Calculated properties

reaction HCOOH* → HCO* + OH* on Ru(10-15) precovered with 1.2 dmbd per nm², 1.69 nm² cell, dmbd: 2,3-dimethylbutadiene; r2SCAN+rVV10//rev-vdW-DF2 (remark: the same calculation in rev-vdW-DF2 missed its lab check on clean surfaces' barriers; an adsorbed state may be short-lived); barrier height from the adsorbed reactant to the transition state 0.46 eV
reaction (Cp)* → cyclo[CCHCHCHCH]* + H* on Ir(111) precovered with 3.9 N per nm², 1.03 nm² of surface per periodic cell; optB88-vdW//rev-vdW-DF2 (remark: the same calculation in rev-vdW-DF2 missed its lab check on clean surfaces' barriers); barrier height from the adsorbed reactant to the transition state 1.19 eV; activation energy of the reverse reaction from the separately adsorbed products 0.58 eV; transition-state destabilisation relative to the clean surface, both energies referenced to the gas (positive = less stable) 0.39 eV
reaction AlH3(N(CH3)3)* → AlH3* + N(CH3)3* on Rh(111) precovered with 1.3 hfac per nm², 1.57 nm² cell, hfac: hexafluoroacetylacetonate; r2SCAN+rVV10//rev-vdW-DF2 (remark: the same calculation in rev-vdW-DF2 missed its lab check on clean surfaces' barriers; it may split as it lands; only an estimate, as no saddle converged; the slab's lower magnetic state isn't used); barrier height from the adsorbed reactant to the transition state 2.93 eV